First-principles data

r2SCAN meta-GGA gives Sn4PbAs2 (P1) a N(E) within ~0.4 eV of EF of 0.223 states/eV per atom. DFT-LDA predicts that Al3Sb2As (Cmcm) (+2.4% [001] uniaxial strain) has a N(E) within ~0.4 eV of EF of 0.383 states/eV per atom. r2SCAN meta-GGA gives AgCu2O4 (Imma) (-1.5% biaxial strain in the (010) plane, other dimensions held) a N(E) within ~0.4 eV of EF of 0.432 states/eV per atom, a strain-induced change in total energy of 3.941 meV atom⁻¹ and an average in-plane stress (tensile positive) of -2.963 GPa. DFT (PBEsol) predicts that CrPt6Au (P4/mmm) (spins alternating (001) planes) has a N(E) within ~0.4 eV of EF of 1.075 states/eV per atom and a max. atomic spin moment ms of 2.284 μB. r2SCAN+SOC predicts that ordered Hf1.5Ti0.5BiAs (P-6m2) has a N(E) within ~0.4 eV of EF of 0.345 states/eV per atom. r2SCAN+rVV10 gives Hf3C2Sb (P63/mmc) a N(E) within ~0.4 eV of EF of 0.322 states/eV per atom. r2SCAN meta-GGA predicts that Si2CGe (Cm) (+0.75% biaxial strain parallel to (001)) has a N(E) within ~0.4 eV of EF of 0.076 states/eV per atom, a strain-induced change in total energy of 1.275 meV atom⁻¹ and an average in-plane stress (tensile positive) of 1.870 GPa. r2SCAN meta-GGA predicts that W5TiN6 (P3m1) has a N(E) within ~0.4 eV of EF of 0.557 states/eV per atom. r2SCAN meta-GGA gives Ti5CuNi2 (P42/mmc) a N(E) within ~0.4 eV of EF of 1.464 states/eV per atom and a total energy with respect to the I4/mmm-ordered phase of -2.759 meV atom⁻¹. vdW-DF-cx gives TaCu6Al5 (Cmmm) (+1.6% biaxial strain in the (001) plane) a N(E) within ~0.4 eV of EF of 0.400 states/eV per atom. TM gives Cr2TaMoC4 (Pmm2) (ordered Pmm2 structure with 67% unlike-atom pairs) a N(E) within ~0.4 eV of EF of 0.444 states/eV per atom. PBEsol+SOC predicts that Nb3Co2Rh (Cm) (at 12 GPa) has a N(E) within ~0.4 eV of EF of 1.030 states/eV per atom. r2SCAN meta-GGA gives Fe3AlGe2 (P6/mmm) (spins ferromagnetic) a N(E) within ~0.4 eV of EF of 0.441 states/eV per atom, a spin polarization near the Fermi level of -20.84 % and a max. atomic spin moment ms of 2.189 μB. r2SCAN meta-GGA predicts that SrCr2NiF8 (Cmmm) has a N(E) within ~0.4 eV of EF of 0.259 states/eV per atom, a spin polarization near the Fermi level of 9.62 % and a max. atomic spin moment ms of 3.547 μB. SCAN predicts that HfTi2PdNi3P4 (Pm) (biaxially strained by +2% in the (001) plane, cell otherwise fixed) has a N(E) within ~0.4 eV of EF of 0.355 states/eV per atom. vdW-DF-C09 gives Ba4Au2O (P21/m) a N(E) within ~0.4 eV of EF of 0.576 states/eV per atom. r2SCAN meta-GGA predicts that NbMoSi (Pnma) (at 5 GPa) has a N(E) within ~0.4 eV of EF of 0.626 states/eV per atom. HSE06 hybrid DFT gives ordered HgSnAs0.5Sb1.5 (Amm2) a N(E) within ~0.4 eV of EF of 0.147 states/eV per atom. r2SCAN meta-GGA gives AuAgSn4 (Imma) a N(E) within ~0.4 eV of EF of 0.406 states/eV per atom. r2SCAN+rVV10 gives In4Sn4Bi3Sb (P-43m) (remark: doubtful) a N(E) within ~0.4 eV of EF of 0.311 states/eV per atom. DFT (PBEsol) gives AgSn2Se3 (C2/c) a N(E) within ~0.4 eV of EF of 0.368 states/eV per atom and a total energy with respect to the Immm-ordered phase of 7.554 meV atom⁻¹. DFT (PBEsol) gives ZrTaSiSn (P3m1) a N(E) within ~0.4 eV of EF of 0.494 states/eV per atom. r2SCAN+rVV10 predicts that ordered NbS0.5Se0.5Te (P3m1) (biaxially strained by +1% in the (0001) plane, cell otherwise fixed) has a N(E) within ~0.4 eV of EF of 0.727 states/eV per atom, a strain-induced change in total energy of 2.779 meV atom⁻¹ and an average in-plane stress (tensile positive) of 1.692 GPa. r2SCAN meta-GGA gives ordered Au2Sn0.5Ge0.5Sb (P2/m) a N(E) within ~0.4 eV of EF of 0.397 states/eV per atom.